Simulation summary

otherwise H-covered 4H-SiC(0001) with bilayer steps, reaction C2H4(g) → C2H4* (addition to dangling bonds; one C atom bonds to each site) at an atom of a step's edge and the lower terrace's nearest (bare C and bare Si), 2.62 nm² cell by r2SCAN+rVV10 -> interatomic distance of the newly created C-C bond in the reaction product 1.58 angstrom, d(C-Si) of the new bond, product 1.91 angstrom